formula & symmetry & system & theory & total spin population on the In atoms [electrons] & total spin population on the Mo atoms [electrons] & total spin population on the O atoms [electrons] & total spin population on the Si atoms [electrons] \\
\hline
bixbyite In2O3 & Ia-3 & Mo on In's site next to Si on In's site, charge +2, spin 1, on the In site with 6 O at a mean 2.19 Å and the In site with 6 O at a mean 2.19 Å, about C1 symmetry & r2SCAN on HSE06 geometries & 0.08 & 1.55 & 0.37 & 0.00 \\